Simulation summary

PET-MAD-S 1.6 (machine-learned potential) run on AgCuPdSb in F4̄3m (remark: without LO-TO splitting) finished: maximum zone-center phonon frequency (no LO-TO splitting) = 129 cm^-1
PET-MAD-S 1.6 (machine-learned potential) run on ordered GeS₀.₅Se₀.₅, nanosheet, both in-plane lattice constants changed by +1% (remark: doubtful: it relaxed to a cell whose proportions differ from the given one's by over 8%; without LO-TO splitting) finished: maximum zone-center phonon frequency (no LO-TO splitting) = 336 cm^-1